[r²SCAN+rVV10] hexagonal graphite (carbon): shear elastic modulus = 121 GPa, Young's modulus = 291 GPa; vs experiment: shear modulus = 9.7 GPa (graphite, polycrystal, 298 K, isotropic graphite, extrapolated to zero porosity), Young's modulus = 980 GPa (graphite, single crystal, whisker, along whisker axis)
[r²SCAN+rVV10 with HSE06 band edges] InP (110) (F-43m) with a Mo3Si (110) (Pm-3n) overlayer (remark: this method failed a lab check: a barrier's change between two metals on one substrate): electron barrier height = 0.441 eV, hole barrier height = 0.941 eV
[r²SCAN+rVV10 with HSE06 band edges] LaAlO3 (10−14) (rhombohedral perovskite type) covered by Re (0001): electron barrier height = 1.55 eV
[r²SCAN+rVV10] YAlO3 (100) (Pnma) grown on InP (110) (F-43m): W_sep = 0.617 J/m^2, shortest interatomic distance across the interface = 2.21 Å, interface dipole (ID) = -0.648 eV
[r²SCAN+rVV10] HfNI/ZrNCl vdW heterojunction: binding energy between the layers = 13.9 meV Å⁻², d_int = 3.56 Å, interfacial dipole shift = 0.0367 eV
[r²SCAN+rVV10] NbIr3 (110) (Pm-3m) grown on Sb2S3 (100) (Pnma): shortest interatomic distance across the interface = 2.37 Å, interface dipole (ID) = -1.03 eV
[r²SCAN+rVV10 with HSE06 band edges] film of RbLuS2 (10-11) (R-3m) on CuGaS2 (110) (I-42d): valence band offset ΔEv (positive if lower in CuGaS2) = -0.566 eV, conduction band offset ΔEc (positive if lower in CuGaS2) = 0.483 eV
[r²SCAN+rVV10] MgAl2C2 (0001) (P-3m1) grown on MoSe2 (0001) (P6_3/mmc), lattice match 2: W_sep = 0.460 J/m^2, shortest interatomic distance across the interface = 2.92 Å, interface dipole (ID) = -0.466 eV
[r²SCAN+rVV10] Rb2PtCl6 (110) (Fm-3m) grown on BaSnO3 (110) (Pm-3m): W_sep = 0.302 J/m^2, shortest interatomic distance across the interface = 2.68 Å, interface dipole (ID) = -0.196 eV
[HSE06 with spin-orbit coupling where it matters, at 300 K] cubic Zn8TeSe7 (space group F-43m): HSE06 electron DOS mass = 0.14 m0
[r²SCAN+rVV10 with HSE06 band edges] film of ZrO2 (100) (P4_2/nmc) on RbLuO2 (10-14) (R-3m): valence band offset ΔEv (positive if lower in RbLuO2) = -0.249 eV, conduction band offset ΔEc (positive if lower in RbLuO2) = 0.273 eV
[r²SCAN+rVV10] In (110) (I4/mmm) grown on FeAl3Si2 (001) (Pbcn): W_sep = 1.79 J/m^2, shortest interatomic distance across the interface = 2.72 Å, contact potential difference (CPD) = -0.590 eV